PBEsol ΔSCF on r2SCAN+rVV10 geometries run on NiAl(110) (clean surface), Cl atom (bonded to Hf, and to Al of the surface; one of 4 alike) of intact adsorbed HfCl4, θ = 1.08 nm⁻² (remark: its lab check passed, but had no case like this) finished: Cl 2p3/2 core-electron binding energy (CEBE) from EF on a scale anchored to one measured line = 198.82 eV
ωB97X-D3(BJ) run on gaseous TiCl3(OSiMe3)⁺, doublet, cation of: trichloro(trimethylsiloxo)titanium finished: Hirshfeld spin population on the trimethylsiloxo ligand = 0.99
r2SCAN run on amorphous In-Ga-Zn-O (In:Ga:Zn = 1:3:6), In atom (bonded to 5 O; 3.62 Å from the defect) at an O vacancy holding one H (charge +1; as H on metal; the missing O was bonded to 2 In, 1 Ga and 1 Zn; nearest metals In at 1.8 Å, Zn at 2.2 Å, Ga at 2.2 Å, In at 2.5 Å and Zn at 3.4 Å) (remark: not checked against measurements; a learned potential made the glass; includes a lasting rearrangement of the glass; without the cell's charged background, about 0.2 eV higher per unit of positive charge; with the core hole its sign may differ) finished: initial-state In 1s core-level binding energy shift relative to the In average in the defect-free film = -0.28 eV, initial-state ΔBE(In 1s) vs. the same atom without the defect = -0.23 eV
harmonic transition-state theory on optB88-vdW//rev-vdW-DF2 run on Al(CH2CHCH2)(CH3)2(a) → Al(CH2CHCH2)(CH3)(a) + CH3(a), CoAl(110), Al/Co termination (remark: the same calculation in rev-vdW-DF2 missed its lab check on barriers; the path may not begin at the reactant's pose) finished: log10 of the reverse rate coefficient in s⁻¹ per surface site at 300 °C, for unit coverages of the reacting species = 6.1, log10 of the fraction of gas-phase collisions with the surface that lead to reaction at 300 °C = 0.0
harmonic transition-state theory on RPBE//rev-vdW-DF2 run on reaction Ru(Me-amd)* + H* → Ru* + HMe-amd* on Ru(10-11), HMe-amd: N,N'-dimethylacetamidine, Me-amd: N,N'-dimethylacetamidinate (remark: the saddle is only one stage's, and another may be higher; DFT didn't follow the whole path) finished: 200 °C forward rate constant per site at unit coverages, log10(k/s⁻¹) = -4.1, 300 °C forward rate constant per site at unit coverages, log10(k/s⁻¹) = -1.0, 400 °C forward rate constant per site at unit coverages, log10(k/s⁻¹) = 1.1, log10 of the reverse rate coefficient in s⁻¹ per surface site at 300 °C, for unit coverages of the reacting species = -0.5
r2SCAN molecular dynamics run on SiC (space group P63mc), recoiling Si atom, 4H polytype, on one of the polytype's inequivalent sites, bonded to 4 C, 192-atom cell at 0 K, kicked along [0 1 -1 0.21], 68° from pointing at a bonded neighbour, on a line that passes 1.7 Å from the Si atom 2.6 Å ahead (remark: not checked against measurements) finished: stored energy E_stored of the relaxed displacement damage from a primary knock-on atom of 24.8 eV = 14.27 eV
HSE06 run on PtPb4 (space group P4/nbm), relaxed using the r2SCAN functional finished: ⟨vF⟩ = 8.33 ×10⁵ m/s
rev-vdW-DF2 run on SiN(CH3)2 adsorbed on Si-terminated ZrSi2(021) (axes c < a < b) finished: net adsorbate charge (Bader partitioning of the electron density) = -0.09 e, work function change upon adsorption at one adsorbate per 0.92 nm² = -0.84 eV, wavenumber of the stiffest harmonic adsorbate mode = 2999 cm^-1
HSE06 on r2SCAN geometries run on amorphous In-Ga oxide (In:Ga = 3:1), O atom (bonded to 2 In and 1 Ga; 2.78 Å from the defect) at an O vacancy (charge +2; the missing O was bonded to 4 In; nearest metals In at 2.3 Å, In at 2.3 Å, In at 2.5 Å, In at 3.0 Å and In at 3.2 Å) (remark: such values missed their lab check; a learned potential made the glass; includes a lasting rearrangement of the glass) finished: electric quadrupole coupling constant C_Q of the O-17 nucleus = 5.64 MHz
vdW-DF2 run on C2H6 adsorbed on the clean TiN(100) surface, intact molecule, surface coverage 0.86 nm^-2 (remark: the same calculation in r2SCAN+rVV10 missed its lab check) finished: adsorption energy (negative if bound) = -0.24 eV
HSE06 run on O vacancy near the amorphous HfO2/amorphous InGa3Zn2O8 interface, d = 5.0 Å from interface 1 into a-InGa3Zn2O8, first shell 2 Ga / 1 Zn (remark: one site in one model) finished: M_tot (spin) for charge state 0 = 0.00 μB, smallest Ga-Ga interatomic distance across the vacant site (charge state 0) = 2.89 Å
r2SCAN ΔSCF on r2SCAN+rVV10 geometries run on bare monoclinic HfO2(-111), surface Hf atom (bonded to 6 O, and to N of the adsorbate; 1.3 Å below the adsorbate-free surface's top heavy atom; one of 2 alike) beside the adsorbed product of the step SiMe3(NMe2) → SiMe3* + NMe2*, coverage 0.76 per nm² (remark: its lab check passed, but had no case like this; its calibration, in a metal, may not carry over; the product may have lower forms; less sure for a transition metal in a compound) finished: Hf 4f7/2 XPS binding energy referred to the vacuum level of the surface before adsorption and calibrated to a single measured peak = 21.48 eV
transition-state theory on r2SCAN+rVV10 run on amorphous SiOCN with 11 at.% H (Si40O40N18C10H14 model), reaction Si-N + H2O → Si-OH + H-N of one molecule with one Si-N bond, at an individual 1.73 Å Si–N linkage chosen for a low-lying transition state, target Si bearing 2 O, 1 N and 1 C, departing N shared by 3 Si at 107° and 135° to that linkage (remark: not checked against measurements; the glass is a bond-switching model; rough, as the saddle's unstable mode wasn't resolved; the attacked bond doesn't fully break; no tunnelling or back reaction) finished: log10 of the pre-exponential factor in s⁻¹ at 900 °C, including the zero-point contribution = 11.0
scalar-relativistic r2SCAN run on neutral O atom interacting with a neutral Au atom in vacuum, in the lowest electronic state located finished: HOMO energy at 0.2 Å = -3.74 eV, HOMO energy at 0.25 Å = -3.51 eV, HOMO energy at 0.3 Å = -6.03 eV, HOMO energy at 0.35 Å = -6.54 eV, HOMO energy at 0.4 Å = -6.31 eV, HOMO energy at 0.45 Å = -5.99 eV
LAK on r2SCAN geometries run on amorphous In-Ga-Zn-O (In:Ga:Zn = 10:1:1), O atom (bonded to 2 In and 1 Ga; 3.02 Å from the defect) at interstitial H (charge -1; as a hydroxyl; nearest metals In at 2.6 Å, In at 2.6 Å, In at 2.8 Å, In at 2.9 Å and In at 3.0 Å) (remark: such values missed their lab check; a learned potential made the glass; it may ionize in a larger cell; metals trap two of the electrons, and in HSE06 such forms are almost never as stable as charge +1; includes a lasting rearrangement of the glass) finished: electric quadrupole coupling constant C_Q of the O-17 nucleus = 3.37 MHz
LDA run on rutile TiO2 with 1 Ti replaced by Sc and 1 O by F in a supercell of 16 formula units, lowest-energy configuration found, relaxed to zero stress, space group Cm, parent rutile axes with a ≤ b (remark: not checked against measurements; functionals disagree on how polar it is; undoped rutile TiO2 comes out much too soft; includes local shifts around the defects) finished: average Ti polar off-centering along a = 0.007 Å, mean Ti polar displacement ⟨ub⟩ = 0.007 Å, average Ti polar off-centering along c = 0.015 Å